Calculated properties

At the HSE06 level, Fr2KI3 in P-3m1 (P3m1 site ordering, fraction of unlike pairs = 17%) shows a total energy with respect to the P-3m1 configuration with 33% unlike-atom pairs of 0.408 meV per atom.